First-principles data

| Crystal | Space group | System | Theory | Result | expt. |
|---|---|---|---|---|---|
| trigonal Nb4CN3 | #164 | - | PET-MAD-S 1.6 (machine-learned potential) | lowest Γ-point phonon frequency excluding acoustic modes (imaginary reported as negative) 120.8 cm-1 | - |
| hexagonal carbon dioxide | #180 | - | DFT (PBEsol) | lowest Γ-point phonon frequency excluding acoustic modes (imaginary reported as negative) -244.9 cm-1; direction-averaged optical dielectric constant 3.317; static refractive index n(0) averaged over directions 1.821; birefringence (ne − no) -0.002 | CO2 (solid, Pa-3): refractive index = 1.41 (at 589 nm) |
| orthorhombic W2MoSi6 | #21 | under biaxial strain of +0.5% in the (100) plane | DFT (PBEsol) | lowest Γ-point phonon frequency excluding acoustic modes (imaginary reported as negative) 154.7 cm-1 | - |
| tetragonal ordered Sn0.2Si0.8C | #119 | - | DFT (PBE) | lowest Γ-point phonon frequency excluding acoustic modes (imaginary reported as negative) 145.7 cm-1 | - |
| Mg4TeSe3 | R3m | - | DFT (PBE) | lowest Γ-point phonon frequency excluding acoustic modes (imaginary reported as negative) 34.45 cm-1 | - |
| tetragonal ordered Hf0.75Zr0.25O2 | #111 | - | DFT (PBEsol) | lowest Γ-point phonon frequency excluding acoustic modes (imaginary reported as negative) 83.01 cm-1; direction-averaged optical dielectric constant 5.251; static refractive index n(0) averaged over directions 2.292; birefringence (ne − no) -0.110 | - |
| CdZnS2 | P3m1 | -4.5% biaxial strain in the (0001) plane | r2SCAN meta-GGA | lowest Γ-point phonon frequency excluding acoustic modes (imaginary reported as negative) 25.32 cm-1; direction-averaged optical dielectric constant 5.641; static refractive index n(0) averaged over directions 2.375 | - |
| ZnAl2O4 spinel | Fd-3m | - | revPBE | lowest Γ-point phonon frequency excluding acoustic modes (imaginary reported as negative) 181.5 cm-1 | - |